{"compound": "reaction W((CH3)3CN)2(CH3NCH2)(N(CH3)2)* → W((CH3)3CN)2(N(CH3)2)* + CH3NCH2* on Si-terminated tetragonal WSi2(112)", "method": "rev-vdW-DF2", "remark": "the barrier may be too low, as DFT didn't follow the whole path", "W-N bond length in the transition state (breaking bond) [Å]": 3.69, "absolute value of the transition-state imaginary frequency, frozen slab [1/cm]": 59, "net adsorbate charge at the transition state from Bader analysis [e]": -1.59, "ZPE correction to the forward barrier [eV]": -0.04}